{"compound": "LaScTe₃", "space_group": "Pnma, #62", "system": "at 600 K", "method": "r2SCAN+rVV10", "frequency below which heat is carried (50%) [cm-1]": 33, "frequency below which heat is carried (90%) [cm-1]": 121}
{"compound": "α-Sr2V2O7", "space_group": "P-1", "system": "electrons", "method": "HSE06+SOC", "remark": "The electrons are so heavy that they may hop rather than move in bands, which the calculation assumes", "Seebeck coefficient at 600 K (doping 1e+18 per cm³) [μV/K]": -775, "Seebeck coefficient at 600 K (doping 1e+19 per cm³) [μV/K]": -577, "Seebeck coefficient at 600 K (doping 1e+20 per cm³) [μV/K]": -378, "Seebeck coefficient at 600 K (doping 1e+21 per cm³) [μV/K]": -181}